First-principles data

crystal; case; method; remark; isotropic hyperfine parameter a for ²⁷Al [MHz]; b(²⁷Al) = (A∥ − A_iso)/2 [MHz]
2H-aluminium nitride; (O_{N} + O_{N}) complex, charge +1, spin 1/2, about Cs symmetry, nucleus: Al with 2 N at 1.88 to 1.91 Å and 2 O at 1.99 to 2.00 Å, with the most spin; DD-PBE0 on HSE06 geometries; "this charge is never the stable one; the isotropic part lacks core polarization"; 432; 21.5